Computed values

| Compound | Space group | System | Method | Result |
|---|---|---|---|---|
| ordered Zr0.5Ti0.5Ge | P-6m2, No. 187 | started as P-6m2 | r2SCAN | energy of formation -0.70 eV per atom |
| W2MoReS8 | Imm2 | - | PBE+D3(BJ) | lattice constant a 3.138 Å; lattice constant b 24.20 Å; lattice constant c 5.463 Å; density 7.258 g/cm³; mean distance to the nearest neighbour 2.396 Å; shortest distance from W to its first shell of neighbours 2.405 Å |